Computed values

Compound; Symmetry; System; Theory; Remark; CBM effective mass [m₀]
SrCaHfTiO6; F-43m; on the lattice of SrCaHfZrO6; PBEsol; -; 0.67
SnSiO4; C2; -; PBE; -; 0.70
Ba3HfTi2O9; #123; -; r2SCAN; -; 0.71
SrPbTi2O6; P4/mmm; -1% uniaxial strain along [001]; r2SCAN; doubtful; 0.68